With r²SCAN+U+rVV10, we obtain for Br₈Fr₃Mn₂ (R3̄m) a magnetic polarization J of 0.21 T and a degree of spin polarisation at the Fermi energy of 100 %. With r²SCAN+U, we obtain for NiRhF6 (R-3) a valence-band hole effective mass within the ab plane of 12 m_e and a m_h* (∥ c) of 11 m_e. Calculations on Eu₂Ga₄NiPd (Amm2) with r²SCAN yield a Pd 4d PDOS per atom integrated over occupied states of 9.2, a Pd 4d-band center vs. E_F (occupied states) of -3.70 eV, a Ga 4s PDOS per atom integrated over occupied states of 1.1, a Ga 4s-band center vs. E_F (occupied states) of -6.45 eV, a Ga 4p PDOS per atom integrated over occupied states of 2.1 and a Ga 4p-band center vs. E_F (occupied states) of -2.79 eV. Calculations on HfRuTi₄ (C2/m) with r²SCAN yield an absorption cross section per unit volume of a small sphere in water from 400 to 700 nm of 11 μm²/μm³ and an absorption cross section per unit volume of a small sphere in water from 700 to 1350 nm of 4.3 μm²/μm³. Calculations on CrGeNaSe₃ (P2₁/m) with r²SCAN+rVV10 yield a magnetic polarization J of 0.26 T. Calculations on CaTe₈Y₆ (Fm3̄m) with r²SCAN+rVV10 yield a mean atomic volume of 30.7 A^3/atom. Calculations on Ca₆RhSb₂ (P6̄2m) with r²SCAN+rVV10 yield a density of states at the Fermi energy including spin-orbit interaction of 0.31 per eV per atom. Calculations on calcium bichromate (P2₁) with r²SCAN yield an E_f of -2.15 eV atom⁻¹. Calculations on Rb₃NpO₄(OH)₂·H₂O (P2₁/c) with r²SCAN shifted to the HSE06 gap + spin-orbit coupling yield a long-wavelength limit of the optical refractive index n_∞ of 1.70, an ε_inf of 2.89, a RI at 589 nm of 1.73, a long-wavelength refractive-index anisotropy of 0.106, a birefringence at a wavelength of 589 nm of 0.114 and an Abbe number of 33. Calculations on BaAu3In2 (Cmcm) with r²SCAN yield a maximum ρλ over the transport axes of 26.4 ×10⁻¹⁶ Ω m². Calculations on Ag₇Cu₂Pd₂ (C2/m) with r²SCAN yield an average interband contribution to Im(ε) in the 800–2500 nm range of 26. With r²SCAN+rVV10 shifted to the HSE06 gap, we obtain for K3ErBi2S6 (C2/m) a refractive index along c* at a wavelength of 589 nm of 2.54, an a-axis refractive index at 589 nm of 2.84 and a n_b(589 nm) of 2.84.